DFT results

compound & theory & remark & result \\
\hline
substitutional O on the Te site in freestanding GaTe monolayer & rev-vdW-DF2 & a lower bound, as the guest's own compounds aren't counted; not checked against measurements & defect formation energy in the neutral charge state, Ga-rich limit, O2 gas as the O reservoir -2.15 eV; defect formation energy in the neutral charge state, Te-rich limit, O2 gas as the O reservoir -1.57 eV \\
W on Hf's site in free-standing monolayer 1T-HfSe2 & r2SCAN+rVV10 & a lower bound, as the guest's own compounds aren't counted; not checked against measurements & neutral defect formation energy (Hf-rich, W from bcc W) 4.41 eV; neutral defect formation energy (Se-rich, W from bcc W) 0.00 eV \\